Calculated properties

formula; case; theory; remark; quadrupole coupling eQVzz/h of ⁹¹Zr [MHz]; field-gradient asymmetry η; net spin on the atom (in its Voronoi cell) [electrons]; net s spin on the atom (in its PAW sphere) [electrons]; net d spin on the atom (in its PAW sphere) [electrons]
monoclinic ZrO2; (Nb_Zr–F_i) defect complex, charge +1, spin 1/2, about C1 symmetry, nucleus: Zr with 7 O at 2.05 to 2.28 Å, 3.03 Å from the atom with the most spin; HSE06; a lower, rearranged state exists; -21.6; 0.14; -0.007; -0.001; -0.004